Computed values

orthorhombic FeUS3 [Cmcm] / DFT (PBEsol) / d_max from Fe to its first coordination shell: 2.293 Å
cubic Zn3PdBa [Pm-3m] / HSEsol / DOS near E_F (about ±0.2 eV): 0.334 states/eV per atom
triclinic CH8N4O4S [P-1] / HSE06+D3(BJ) / calculated smallest direct gap: 7.092 eV
cubic Co4RuZr [F-43m], biaxially strained by -1% in the (001) plane / DFT (PBEsol) / DOS near E_F (about ±0.2 eV): 1.121 states/eV per atom / spin polarisation near the Fermi level: -55.46 % / largest on-site spin moment: 1.431 μB / strain-induced change in total energy: 2.732 meV per atom / average of the two in-plane principal stresses (tension taken as positive): -3.399 GPa
trigonal ZnCd2S2Te [P3m1], [1-100] axis strained by +1.5%, remaining dimensions unchanged / r2SCAN meta-GGA (remark: doubtful: the gap is so narrow that the bands may be crossed or inverted) / calculated smallest direct gap: 0.064 eV
W4S3Se5 [Pm], +1.6% biaxial strain in the (001) plane, other dimensions held / r2SCAN+D3(BJ) / nearest-neighbor distance averaged over all atoms: 2.470 Å / smallest first-neighbour distance of selenium: 2.533 Å / d_max from Se to its first coordination shell: 2.545 Å
cubic SiCl4 (silicon(IV) chloride) [I-43m], at 1.5 gigapascals / MN15-L / conduction-band effective mass: 0.52 mₑ
tetragonal AlCo4Ta3 [P4/mmm] / rev-vdW-DF2+SOC / DOS near E_F (about ±0.2 eV): 0.679 states/eV per atom
tetragonal K3MnO4 (potassium manganate(V)) [I-42m] / PBEsol+SOC / largest on-site spin moment: 1.581 μB / maximum magnitude of the site-projected orbital moment: 0.033 μB
orthorhombic ordered In0.5Ga0.5P0.5Sb0.5 [P2221], biaxially strained by +1% in the (001) plane / SG4 / calculated bandgap energy: 0.00 eV
hexagonal Cu7Ag [P-6m2] / PET-OMat-S (machine-learned potential) / mean atomic volume: 13.8 A^3/atom
orthorhombic Ga2CdMgBa [F222] / r2SCAN meta-GGA / ΔE_f: -0.42 eV per atom
trigonal Al6CuNi3 [P3m1] / DFT (PBEsol) / ΔE_f: -0.54 eV per atom
Fe2InGa3Se8 [C2], spins ferromagnetic / WC / magnetic moment: 0.57 μB/atom
La4Pd3Rh [P-1], +2% biaxial strain in the (001) plane / HSE06 hybrid DFT / mean atomic volume: 25.6 A^3/atom
hexagonal RuHfGe [P-6m2] / r2SCAN meta-GGA / elastic stiffness c13: 91.12 GPa / elastic stiffness c33: 276.8 GPa / elastic stiffness c44: 52.02 GPa / ν (Hill average): 0.371 / aggregate compressional wave velocity V_P: 4.673 km s⁻¹ / aggregate shear-wave velocity V_S: 2.118 km s⁻¹
monoclinic ordered W0.75Mo0.25SeTe [Pm], biaxially strained by -3% in the (001) plane / r2SCAN+D3(BJ) / mean atomic volume: 23.2 A^3/atom
tetragonal CuNi2Pd4Co [P4mm], biaxially strained by -1% in the (001) plane / DFT (PBEsol) / unit-cell parameter a: 2.645 Å / cell length c: 14.48 Å / mass density: 10.91 g/cm^3 / nearest-neighbor distance averaged over all atoms: 2.593 Å / smallest first-neighbour distance of palladium: 2.585 Å / d_max from Pd to its first coordination shell: 2.645 Å
monoclinic AsSe (arsenic monoselenide) [P21/c], uniaxially strained by +2% along [010] / SCAN / conduction-band effective mass: 0.60 mₑ
tetragonal Li8Ge [I4/mmm] / DFT (PBEsol) / unit-cell parameter a: 8.469 Å / cell length c: 4.428 Å / mass density: 1.340 g/cm^3
hexagonal RhCrAs [P-62m], parallel spin alignment / WC / magnetic moment: 1.14 μB/atom
CrNi2Ga [P4/mmm] / PBEsol+SOC / DOS near E_F (about ±0.2 eV): 0.733 states/eV per atom / largest on-site spin moment: 2.623 μB / maximum magnitude of the site-projected orbital moment: 0.026 μB
orthorhombic ordered Hf2Fe2CuRhAl0.5In1.5 [Fmm2], biaxially strained by -0.5% in the (001) plane / HSE06 hybrid DFT / DOS near E_F (about ±0.4 eV): 0.251 states/eV per atom / spin polarisation near the Fermi level: 11.52 % / largest on-site spin moment: 2.749 μB
monoclinic MoNb3As6 [Cm], at 12 gigapascals / r2SCAN+rVV10 / DOS near E_F (about ±0.2 eV): 0.300 states/eV per atom
HfZrV4 [Cm] / HSE06 hybrid DFT / ΔE_f: 0.06 eV per atom
tetragonal Sn2ZrBa3O9 [P4/mmm], at 3 gigapascals / rigid-ion Morse (force field) / mean atomic volume: 14.1 A^3/atom
trigonal Pt7Co2 [P-31m] / rMS-RPBEl / ΔE_f: -0.12 eV per atom
tetragonal Ga2Sc3In2P7 [I4mm] / MACE-MPA-0 (machine-learned potential) / mean atomic volume: 19.3 A^3/atom
rhombohedral CuLaO3 [R-3c], biaxially strained by +1% in the (0001) plane / MACE-MPA-0 (machine-learned potential) / strain-induced change in total energy: 1.881 meV per atom / average of the two in-plane principal stresses (tension taken as positive): 2.539 GPa
tetragonal Ga4InIrDy [P4/mmm] / r2SCAN meta-GGA (remark: doubtful: it includes the strain energy of another functional's geometry) / ΔE_f: -0.58 eV per atom
NbMo5 [P-3m1] / PET-OMAD-S (machine-learned potential) / lowest zone-center optical phonon frequency (negative if imaginary): 179.6 cm^-1
tetragonal PbS (lead monosulfide) [I4/mmm] / r2SCAN+rVV10 / bulk modulus: 60 GPa [measured: PbS (Fm-3m): bulk modulus 52.8 GPa]